Computed values

[HSE06 with r2SCAN's spin-orbit shift] WS2 on PtTe2: calculated lower sheet's gap = 0.646 eV, calculated upper sheet's gap = 2.04 eV
[r2SCAN+rVV10 with HSE06 band edges] Fd-3m Ge(110)/P42/mnm SnO2(100) heterointerface: valence offset (film less substrate) = 3.33 eV, conduction offset (film less substrate) = 1.15 eV